Computed values

[r2SCAN] IrO4Sc (P2_1/c), Co-on-Ir substitution, 1 of 8 replaced: DOS near EF (about ±0.4 eV) = 0.349 states/eV per atom, spin polarization P close to the Fermi level = -5.03 %, net spin magnetisation per cell = 6.031 Bohr magnetons, maximum local spin moment = 0.897 Bohr magnetons
[r²SCAN+D3(BJ)+SOC] La5RuSn2 (Pbam): DOS near EF (about ±0.4 eV) = 0.805 states/eV per atom
[PBEsol] Pt9Sc2Y (P4/mmm), neutral Pt vacancy (site 3 of 4), 24 atoms/cell: DOS near EF (about ±0.4 eV) = 0.646 states/eV per atom
[r²SCAN+rVV10] CFe3Zn (Pm-3m), Ga-on-Zn substitution, 1 of 8 replaced: DOS near EF (about ±0.4 eV) = 0.791 states/eV per atom, spin polarization P close to the Fermi level = -57.22 %, net spin magnetisation per cell = 55.38 Bohr magnetons, maximum local spin moment = 2.397 Bohr magnetons
[HSE06] Hf6MnZn5 (Immm), neutral antisite Hf on the Zn sublattice (next to 8 Hf), 24 atoms/cell: DOS near EF (about ±0.4 eV) = 0.446 states/eV per atom, spin polarization P close to the Fermi level = -15.56 %, net spin magnetisation per cell = 4.108 Bohr magnetons, maximum local spin moment = 1.055 Bohr magnetons
[r²SCAN+rVV10] Ag3AsO4 (P-43n): DOS near EF (about ±0.4 eV) = 0.245 states/eV per atom
[GFN1-xTB (tight binding)] Chevrel-phase BiMo6Se8, neutral Mo vacancy, 30 atoms/cell: DOS near EF (about ±0.4 eV) = 0.800 states/eV per atom
[r²SCAN+D4] Cu2La4O (I4/mmm), neutral La vacancy (next to 1 Cu and 1 O), 35 atoms/cell: DOS near EF (about ±0.4 eV) = 0.797 states/eV per atom
[HSE06] Ba3Mg8Sr (P3m1): DOS near EF (about ±0.4 eV) = 0.673 states/eV per atom
[r2SCAN] InPt6W (P4/mmm), neutral W vacancy, 32 atoms/cell: DOS near EF (about ±0.4 eV) = 0.511 states/eV per atom
[r²SCAN+SOC] La2Pd3TiGe4 (C222), Pt substituting for Pd (5-fold site), 1 in 9: DOS near EF (about ±0.4 eV) = 0.456 states/eV per atom
[rMS-RPBEl] AuNi6Zn5 (P2/m), neutral Zn vacancy (next to 2 Au, 8 Ni and 2 Zn), 24 atoms/cell: DOS near EF (about ±0.4 eV) = 0.625 states/eV per atom
[HSE12] Al2Co (P4/mmm), neutral Co vacancy, 24 atoms/cell: DOS near EF (about ±0.4 eV) = 0.258 states/eV per atom
[r2SCAN] CrPt2Rh3 (Cm): DOS near EF (about ±0.4 eV) = 1.262 states/eV per atom
[LDA] CuRh5Y6 (Cmmm): DOS near EF (about ±0.4 eV) = 0.544 states/eV per atom
[r²SCAN+SOC] La3Pd12Sc (P4/mmm), neutral Pd vacancy (site 5 of 5), 32 atoms/cell: DOS near EF (about ±0.4 eV) = 0.307 states/eV per atom
[HSE06] A15 PdV3 (Pm-3n), Cd-on-Pd substitution, 1 of 8 replaced: DOS near EF (about ±0.4 eV) = 0.820 states/eV per atom
[LDA] Ir2PuSi2 (P4/nmm) (remark: not the ground state): DOS near EF (about ±0.4 eV) = 1.701 states/eV per atom, spin polarization P close to the Fermi level = 70.97 %, maximum local spin moment = 4.833 Bohr magnetons
[LDA] Sb3Sc2TeY2 (Cmmm): DOS near EF (about ±0.4 eV) = 0.383 states/eV per atom
[HSE06] trigonal barium silicide (P-3m1), neutral K at an interstitial site, 54 atoms/cell (remark: doubtful: the cells may differ in a second way, such as a distortion that only some of them made, so their differences needn't come from the stated change): DOS near EF (about ±0.4 eV) = 0.256 states/eV per atom
[PBEsol] EuRbS2 (R-3m): DOS near EF (about ±0.4 eV) = 1.301 states/eV per atom, spin polarization P close to the Fermi level = 97.97 %, maximum local spin moment = 6.209 Bohr magnetons
[r2SCAN] Al3Ir (P6_3/mmc), Hg-on-Al substitution (3-fold site), 4.17% Hg doping: DOS near EF (about ±0.4 eV) = 0.168 states/eV per atom
[r2SCAN] Mo2NbTa8Ti (P-1): DOS near EF (about ±0.4 eV) = 1.050 states/eV per atom, E_mix (ref. NbTa4Mo and TiTa4Mo, both C2/m) = 1.363 meV atom⁻¹
[r2SCAN] titanium(II) oxide (P-62m), Mg-on-Ti substitution (6-fold site), 1 of 18 replaced: DOS near EF (about ±0.4 eV) = 0.174 states/eV per atom
[GAM] LaMg10Pd2 (P-1): DOS near EF (about ±0.4 eV) = 0.638 states/eV per atom
[GAM] AlGa9Mg2 (P4/mmm), Si-on-Ga substitution (site 1 of 4), 1 of 18 replaced (remark: doubtful: it relaxed to a cell whose proportions differ from the given one's by over 8%): DOS near EF (about ±0.4 eV) = 0.357 states/eV per atom
[HSE12s] Sr3Zr2RuO9 (P4/mmm), Y substituting for Sr (site 1 of 2), 1 in 6: DOS near EF (about ±0.4 eV) = 0.077 states/eV per atom, spin polarization P close to the Fermi level = -99.98 %, maximum local spin moment = 1.040 Bohr magnetons
[r2SCAN] L10 AuCu, vanadium-on-Cu substitution, 1 of 16 replaced: DOS near EF (about ±0.4 eV) = 0.340 states/eV per atom, spin polarization P close to the Fermi level = 10.41 %, net spin magnetisation per cell = 2.497 Bohr magnetons, maximum local spin moment = 2.344 Bohr magnetons
[HSE06+D3(BJ)] TeV2 (P4/nmm), I-on-Te substitution, 1 of 8 replaced: DOS near EF (about ±0.4 eV) = 0.556 states/eV per atom
[r2SCAN] Al11Ti5 (P4mm), neutral Ti vacancy (site 4 of 5), 32 atoms/cell: DOS near EF (about ±0.4 eV) = 0.421 states/eV per atom
[PBEsol] Al8Hf3Ti (R3m), Zr-on-Ti substitution, 1 of 4 replaced: DOS near EF (about ±0.4 eV) = 0.407 states/eV per atom
[r²SCAN+SOC] AsBa2Pt8 (Cm), La-on-Ba substitution, 1 of 6 replaced: DOS near EF (about ±0.4 eV) = 0.497 states/eV per atom